Calculated properties

AuAg5Zn6 (Cmmm), Al substituting for Zn (next to 6 Ag and 2 Au), 1 in 18 by GGA-PBEsol → energy of substitution -0.20 eV
Ir5Rh (Amm2), Ag-on-Rh substitution (AgRh), 1-in-6 replacement by HSE → energy of substitution 1.42 eV
AuNiBi (F-43m), Al-on-Ni substitution (AlNi), 1-in-8 replacement by GGA-PBEsol (remark: doubtful) → energy of substitution -0.09 eV
RbSO2H (C2/m), F-on-O substitution (FO) (site 2 of 3), 1-in-16 replacement by GGA-PBEsol → energy of substitution 0.75 eV
MgTi2C (R-3m), N-on-C substitution (NC), 1-in-7 replacement by r²SCAN → energy of substitution -1.86 eV
CdZnSSe (P-4m2), Te-on-S substitution (TeS), 1-in-8 replacement by SG4 → energy of substitution 0.79 eV
Pb3Sn2S3Se2 (Cm), I-on-Se substitution (ISe) (next to 6 Pb), 1-in-6 replacement by DFT-LDA (remark: doubtful: it includes the strain energy of another functional's geometry) → energy of substitution 0.33 eV
GeS2 (germanium(IV) sulfide) (I-42d), Ru-on-Ge substitution (RuGe), 1-in-10 replacement by r2SCAN+D3(BJ)-ATM → energy of substitution 1.46 eV
thortveitite-type indium digermanate, Cr-on-Ge substitution (CrGe), 1-in-8 replacement by BEEF-vdW (remark: doubtful: it includes the strain energy of another functional's geometry) → energy of substitution -0.46 eV
MgMoN2 (P63/mmc), Be substituting for Mg, 1 in 8 by r²SCAN → energy of substitution 1.54 eV
La5Si3O (Fmmm), F-on-O substitution (FO), 1-in-4 replacement by SevenNet-0 (machine-learned potential) → energy of substitution 0.37 eV
Sc6BSe5 (C2/m), S-on-Se substitution (SSe) (site 3 of 3), 1-in-15 replacement by HSE → energy of substitution -0.36 eV
Mg3Cd3S5Se (Pm), Bi substituting for Mg (site 3 of 3), 1 in 6 by DFT-LDA (remark: doubtful: it includes the strain energy of another functional's geometry) → energy of substitution 4.06 eV
SrTa4O11 (P6322), Sc-on-Ta substitution (ScTa) (site 1 of 2), 1-in-8 replacement by MACE-MPA-0+D3(BJ) (machine-learned potential) → energy of substitution 2.54 eV
CuPN2 (I-42d), Bi-on-P substitution (BiP), 1-in-8 replacement by MACE-MPA-0 (machine-learned potential) → energy of substitution 3.95 eV
CrNiP (P-62m), As-on-P substitution (AsP) (9-fold site), 1-in-9 replacement by GGA-PBEsol → energy of substitution 1.40 eV
Si8CGe7 (Pm), Ga substituting for Si (site 3 of 8), 1 in 16 by r2SCAN+D3(BJ) → energy of substitution 0.51 eV
Sn2Si3 (I-4m2), Ge substituting for Sn (site 2 of 3), 1 in 12 by vdW-DF2 → energy of substitution -0.23 eV
PdP3 (Im-3), B substituting for P, 1 in 24 by r²SCAN → energy of substitution 1.15 eV
Sc3GaO (Pm-3m), F-on-O substitution (FO), 1-in-7 replacement by SevenNet-0 (machine-learned potential) → energy of substitution 2.43 eV
PdNb2Te6, Mo-on-Nb substitution (MoNb) in a sheet, 1-in-6 replacement by HSE (remark: doubtful: it includes the strain energy of another functional's geometry) → energy of substitution 1.30 eV
GeSi7 (I-42m), Sb-on-Si substitution (SbSi) (site 2 of 3), 1-in-28 replacement by r2SCAN+rVV10 (remark: doubtful: it includes the strain energy of another functional's geometry) → energy of substitution 1.07 eV
Ga6AlAsSb6 (Imm2), Te-on-Sb substitution (TeSb) (site 3 of 3), 1-in-12 replacement by HSE (remark: doubtful) → energy of substitution 0.60 eV
ScIn3S6 (P21/m), Y-on-Sc substitution (YSc), 1-in-4 replacement by GGA-PBEsol → energy of substitution -0.82 eV